DFT results

Formula  Space group  Theory  Remark  top zone-centre optical mode [cm-1]
Li3AuCl4  R3m  WC  without LO-TO splitting  441